Calculated properties

NiSi2 (space group Fm-3m), Na-on-Si substitution, chemical-potential range limited by precipitation of the pure elements or by vacancies forming spontaneously, without other compounds as competing phases / RPBE on r2SCAN geometries (remark: not checked against measurements) / defect formation energy of dissolved Na, Ni-rich chemical potentials, bulk Na reference 0.80 eV / defect formation energy of dissolved Na, Si-rich chemical potentials, bulk Na reference 1.27 eV
octafluorocyclobutane adsorbed on α-cristobalite SiO2(101) with 4.9 F per nm², molecularly adsorbed at 0.61 per nm² / r2SCAN+rVV10 / shortest nonbonded F···Si distance between adsorbate F and surface Si 3.27 Å / largest-magnitude change in C-F bond length on adsorption (signed) 0.016 Å
NbAs (space group I41md), unsupported 2.95-nm-thick nanosheet with (001) faces, made, 20-atomic-layer film with inequivalent surfaces, ordered F overlayer (8.3 atoms nm⁻²) on the Nb-terminated top side, at 300 K, current parallel to the less conductive in-plane <100> axis, atomic-sphere projection / r2SCAN / ballistic conductance projected onto layer 6 from the top (As), normalised to the total 0.7 % / ballistic conductance projected onto layer 7 from the top (Nb), normalised to the total 4.1 % / ballistic conductance projected onto layer 8 from the top (As), normalised to the total 0.5 % / ballistic conductance projected onto layer 9 from the top (Nb), normalised to the total 3.2 % / ballistic conductance projected onto layer 10 from the top (As), normalised to the total 0.5 % / ballistic conductance projected onto layer 11 from the top (Nb), normalised to the total 4.1 %
Nb2N (space group P-31m), V impurity, chemical-potential range limited by precipitation of the pure elements or by vacancies forming spontaneously, without other compounds as competing phases / PBEsol on r2SCAN geometries (remark: not checked against measurements) / equilibrium interstitial diffusion activation energy Q in the Nb-rich limit, measured from its lowest-energy site 5.84 eV / equilibrium interstitial diffusion activation energy Q in the N-rich limit, measured from its lowest-energy site 7.45 eV
H2 on O-precovered Mo(321) (10.8 O/nm²), slab cell with a surface area of 1.11 nm² / rev-vdW-DF2 / closest H(ads)–Mo(surf) contact 1.99 Å
Sc substituting for Ga at the 180° domain wall on (11-20) in wurtzite GaN, armchair inversion domain boundary, charge state 0, one defect per 114 Å² of wall area / PBEsol on r2SCAN+rVV10 geometries (remark: not checked against measurements) / defect binding energy at the domain wall, where positive values favor binding 0.124 eV / absolute value of the defect energy difference between the two domains 0.000 eV
interstitial H near the interface of amorphous SiO2 on monolayer MoS2, 0.4 Å into the monolayer MoS2 from interface 2, bonded to 1 O at charge +1, bonded to 1 S at charge -1 / HSE06+D3(BJ) (remark: one site in one model; includes a wider rearrangement of the stack; this method missed its lab check) / effective U for charge state 0 -0.08 eV
wurtzite GaN, complex formed by a missing N atom and a Zn-on-Ga substitution, N↑ − N↓ equivalent to 0 μB at q = +2 and 1 μB at q = +1 / HISS (remark: one charge is never the lowest (negative U); such values missed their lab check) / luminescence band width at 0 K for capture of an electron by the defect with charge +2 0.42 eV
AlN(10-10) fully covered with Al-OH and N-H groups (one OH per top Al, one H per top N), W atom (bonded to 6 F, and to O of the surface) of intact adsorbed WF6, at a coverage of 1.08/nm² / r2SCAN on r2SCAN+rVV10 geometries (remark: the surface is metastable, as it has a lower form; partly dissociated, with a bond stretched by over 18%; at best metastable, as a reacted form is lower; a bond of the surface opens; less sure, as electrons probably drifted into a level that the hole pulls down) / net Bader charge of the core-ionized tungsten atom, core-hole charge included 3.13 e / core-hole-induced increase in the adsorbate's Bader electron count (overestimates CT) 0.48
Al2Au (space group Fm-3m), fluorite phase, (111)[11-2] shear deformation with the remaining strain components free to relax / r2SCAN / interatomic distance of the Al-Al neighbours stretched most by the load at 17.5% strain in shear 3.278 Å
extra tungsten atom in phosphosilicate glass with a 1:8 P-to-Si ratio, in the +1 charge state, mean over the most stable site of each cell / r2SCAN (remark: the glass is a bond-switching model) / net Bader charge of W 2.71 e / net magnetic moment (spin) 1 Bohr magnetons
hydroxylated anatase TiO2 (001) facet with 4.7 singly coordinated OH groups per nm², C atom (in C4H8O; bonded to 2 H and 2 C; one of 2 alike) of reacted butanal (turned into C4H9O2 (with OH from the slab, on Ti)), at a coverage of 0.78/nm² / r2SCAN+rVV10 (remark: the real surface's full reconstruction is left out; other products may be lower) / length of the C–H bond 1.09 Å / smallest bond length d(C–C) 1.52 Å / maximum C–C bond length 1.53 Å / height z (z = 0 at the top heavy atom of the adsorbate-free surface) 2.1 Å
a-In–Ga–Zn–O with cation ratio In:Ga:Zn = 1:2:1, Ga atom (bonded to 5 O; 3.19 Å from the defect) at interstitial H (charge -1; as H on metal; nearest metals Ga at 1.5 Å, Zn at 2.3 Å, Ga at 3.1 Å, Ga at 3.2 Å and Ga at 3.2 Å) / r2SCAN (remark: not checked against measurements; a learned potential made the glass; usually not the lowest form at this charge; without the cell's charged background, about 0.2 eV higher per unit of positive charge; with the core hole its sign may differ) / initial-state Ga 1s core-level shift (CLS) from the mean Ga binding energy in the defect-free film 0.10 eV / defect-induced initial-state shift in the Ga 1s binding energy of the same atom 0.28 eV
aqueous [CeO(C2H5NO2)(H2O)5]²⁺ ion, pentagonal bipyramidal, singlet, ligand bound by 1 carboxyl O, protonated at amine N; ligand, in any protonation state: glycinate / B3LYP-D4/C-PCM with 12 explicit outer waters (remark: a species may have a lower form) / average Ce–O(carboxyl) bond length 2.372 Å / mean bond length ⟨Ce–O_oxo⟩ 1.873 Å / mean cerium–oxygen distance for inner-sphere water ligands 2.562 Å / total number of HBs donated to the outer solvating waters 11 / number of HOH···solute hydrogen bonds from the outer waters 5
amorphous ternary oxide containing gallium and zinc in a mole ratio of 1 to 1, O atom (bonded to 1 Ga and 2 Zn; 2.90 Å from the defect) at an O vacancy holding one H (charge -1; as H on metal; the missing O was bonded to 2 Ga and 1 Zn; nearest metals Zn at 1.7 Å, Ga at 1.7 Å, Ga at 2.1 Å, Zn at 3.4 Å and Ga at 3.5 Å) / LAK on r2SCAN geometries (remark: such values missed their lab check; a learned potential made the glass; metals trap two of the electrons) / NQCC C_Q for ¹⁷O 4.64 MHz
reaction of [Zr(OH)2(H2O)6]²⁺ with C2H4O3 in water to give [Zr(C2H3O3)(OH)(H2O)5]²⁺ and 2 H2O, ligand, in any protonation state: glycolate / ωB97M-V/SMD//B3LYP-D4 with 12 explicit outer waters (remark: not checked against measurements, and ωB97M-V/SMD's mean absolute error on binding constants is 2.5 log units) / log K at 25 °C 7.0 / standard free energy of reaction (ΔG°_r, 25 °C) -40.0 kJ mol⁻¹
aqueous cleavage of the Si-O bond of Si(OH)3-OB(OH)2 (a cluster model of borosilicate glass) by F⁻ with NH4⁺, 3 more waters included explicitly, 1 mol dm⁻³ etchant with its components already associated, proceeds associatively / ωB97M-V/SMD//B3LYP-D4 (remark: this method missed its lab check; the change with temperature is unreliable) / largest free energy barrier at 80 °C measured from the reactants or any preceding minimum 60.3 kJ mol⁻¹ / common logarithm of the transition-state theory (TST) rate per bond per second with 1 molar pre-associated etchant at 80 °C 4.0
MoP (space group P-6m2), dissolved Bi, rich limits set by the pure elements or spontaneous vacancies, ignoring other compounds / RPBE on r2SCAN geometries (remark: the same calculation in r2SCAN missed its lab check) / equilibrium activation energy for diffusion by the P vacancy mechanism, relative to its most stable site (Mo-rich limit) 3.81 eV / equilibrium activation energy for diffusion by the P vacancy mechanism, relative to its most stable site (P-rich limit) 5.11 eV
PdCl2 bulk phase (space group Pnnm), etch reaction PdCl2(s) + 2 N2H4(g) → PdCl2(N2H4)2(g) / r2SCAN+rVV10 / total reaction energy per atom removed -1.22 eV
a shorted capacitor of polar (Pca21) Hf0.5Zr0.5O2 (001) between O-ended RuO2(100) electrodes, 8 cation planes thick, ordered alloy, rutile RuO2 strained to fit the film, abrupt single-domain model, polarization counted from cubic fluorite, with 1/2 O removed and 1/2 F added for each outermost cation at its top interface, polarized away from the top interface, at the interface that the polarization points away from / r2SCAN+rVV10 (remark: not checked against measurements; the film reconstructed here) / interfacial separation (outermost film cations to first electrode plane) 1.65 Å / out-of-plane buckling of the electrode's atomic layer adjacent to the film 0.40 Å / net Bader charge on the half of the electrode adjacent to the interface -1.62 e/nm² / average Bader charge of the film's outermost F atoms -0.73 e / average Bader charge of the film's outermost O atoms -1.15 e / greatest out-of-plane protrusion of the film's F atoms past its interfacial cation layer 1.51 Å
ZrHfO4 (space group Pc), complex formed by H in an interstitial position and a F-on-O substitution, at an O site coordinated by 1 Hf and 2 Zr (mean distance 2.11 Å), magnetic moment 1 μB in charge state +1 and 0 μB in charge state 0, metastable configuration in charge state +1 / DD-r2SCAN (remark: one charge is never the lowest (negative U)) / mass-weighted atomic displacement between the relaxed +1 and 0 charge states 3.49 amu^½ Å / largest atomic displacement between the +1 and 0 charge states 0.55 Å
short-circuited metal-insulator-metal stack (metal: Pt(111), insulator: wurtzite Al0.67Sc0.33N(0001)), 8 cation planes thick, ordered alloy with zigzag chains of the rarer cation, fcc Pt strained to fit the film, abrupt single-domain model, polarized from bottom to top, with one added N atom in the layer of cation plane 6 from the bottom, one per 55 Å², neutral cell, planes counted from the interface that the polarization points away from / r2SCAN+rVV10 (remark: not checked against measurements) / out-of-plane polar shift between the cation and anion sublattices at cation layer 1 0.45 Å / out-of-plane polar shift between the cation and anion sublattices at cation layer 2 0.53 Å / out-of-plane polar shift between the cation and anion sublattices at cation layer 3 0.52 Å / out-of-plane polar shift between the cation and anion sublattices at cation layer 4 0.51 Å / out-of-plane polar shift between the cation and anion sublattices at cation layer 5 0.51 Å / out-of-plane polar shift between the cation and anion sublattices at cation layer 6 0.64 Å
gaseous MoO2Cl(OEt), name: chloro(ethoxo)dioxomolybdenum / binary-encounter-Bethe (BEB) theory on G0W0 levels//ωB97X-D3(BJ) (remark: not checked against measurements) / Maxwellian electron-impact ionization rate coefficient at T_e = 2 eV 2e-16 m³/s / Maxwellian electron-impact ionization rate coefficient at T_e = 3 eV 2.2e-15 m³/s / Maxwellian electron-impact ionization rate coefficient at T_e = 5 eV 1.8e-14 m³/s / Maxwellian electron-impact ionization rate coefficient at T_e = 10 eV 1.1e-13 m³/s
reaction Ti(CH3)2Cp2* + H* → Ti(CH3)2(Cp)* + CpH* on Si/Ti-terminated C54-TiSi2(131) (axes a < b < c) / optB88-vdW//rev-vdW-DF2 (remark: the same calculation in rev-vdW-DF2 missed its lab check; the path may rise further; only an estimate, as no saddle converged) / activation energy relative to the separately adsorbed reactants 0.51 eV